Computed values

When Ag1 Cd1 P1 S4 in No. 82 is calculated with WC, the calculated band gap is 1.74 eV. We ran WC on Au1 Ni5 in No. 123 and found that its density of states within about 0.2 eV of the Fermi level is 1.592 states/eV per atom, its spin polarisation near the Fermi level is -75.00 % and its largest spin moment on one atom is 0.665 μB.